## a 3-atom Ta cluster on bare ZrN(100), lowest form found, unreacted with the surface
RPBE results
remark: the same calculation in r2SCAN+rVV10 missed its lab check
island binding energy per atom with respect to well-separated adatoms (> 0 if bound): 1.23 eV
energy cost of splitting off one atom as an isolated adatom: 1.54 eV
energy per atom above the bulk-metal reference: 2.27 eV
average binding energy per atom of the supported cluster, free-atom reference (positive = bound): 5.21 eV

## wurtzite aluminum nitride (P6₃mc), Y_{Al}–Zn_{Al} complex, charge +1, spin 1, about C1 symmetry, nucleus: Al with 4 N at 1.87 to 1.91 Å, 4.34 Å from the atom with the most spin
r²SCAN on HSE06 geometries results
²⁷Al nuclear quadrupole coupling constant (NQCC): 4.50 MHz
∫(ρ↑ − ρ↓) dV over the atom's Voronoi cell: -0.003 electrons

## reaction Rh(EtCp)(cod)* → Rh(cyclo[CCH2CH2CHCHCH2CH2CH])(EtCp)* + H* on Rh(100), cod: 1,5-cyclooctadiene
harmonic transition-state theory on optB88-vdW//rev-vdW-DF2 results
remark: the same calculation in rev-vdW-DF2 missed its lab check on barriers; an adsorbate's ring lies on the surface, and has nearly left its metal; the path may rise further; only an estimate, as no saddle converged; further bonds break past the saddle
300 °C reverse rate constant per site at unit coverages, log10(k/s⁻¹): -7.4

## Ru substituting for Ni at the coincidence interface of NiAl(110) with Ru(0001), substitution at the most compressed Ni site, one solute atom every 0.93 nm², surface cells coinciding 8:15, rotation angle 30°, Ru strained -0.2%/-2.2%
DFT-r2SCAN results
remark: not checked against measurements; an idealized interface, with no sites tried inside the Ru
impurity segregation energy with respect to a substitutional lattice site in bulk NiAl (negative if bound): -0.12 eV

## Si(111), with one OH on each top Si atom, reaction O-H* + SiH3(NiPr2) → O-SiH3* + HNiPr2 (first ligand exchange), computational cell spanning 1.15 nm^2
r²SCAN+rVV10 results
ZPVE correction to ΔE‡ referenced to the adsorbed reactants: 0.06 eV
zero-point vibrational energy (ZPVE) correction to the transition state energy with respect to the isolated reactants: 0.09 eV
ΔZPE_ads (pre-reaction state): 0.03 eV
ZPE correction to the reaction energy from separated reactants to separated products: 0.04 eV

## Hf₀.₇₅Zr₀.₂₅O₂:Ge (Pca2₁, Ge on 6.25% of cation sites), zero external stress, single Hf₂₃Zr₇Ge₂O₆₄ SQS cell, concerted ferroelectric switching via tetragonal geometry
DFT-r2SCAN results
remark: not checked against measurements
ferroelectric switching barrier: 34.8 meV per formula unit
energy of the switched state referenced to the as-built state, dopants staying on the same sites: 8.5 meV per formula unit
spontaneous polarisation along c, taken as half the switched charge: 42.1 μC/cm2

## ZrSiO4 (I41/amd), F on O's site next to La on Zr's site, charge +1, spin 1/2, about C1 symmetry, nucleus: Si with 4 O at 1.61 to 1.66 Å, 2.87 Å from the atom with the most spin
DD-PBE0 on HSE06 geometries results
remark: the defect's images may have set the spin's place; the isotropic part lacks core polarization
²⁹Si isotropic hf coupling (Axx + Ayy + Azz)/3: 13.1 MHz
anisotropic HF interaction constant b for ²⁹Si (defined by A∥ = a + 2b): -0.55 MHz

## amorphous Ga-Zn oxide (Ga:Zn = 1:1), O atom (bonded to 4 Zn at 1.95 to 2.06 Å), defect-free, quenched sample 7
HSE06 on r²SCAN geometries results
remark: such values missed their lab check; a learned potential made the glass
C_Q (e²qQ/h) of ¹⁷O: -1.46 MHz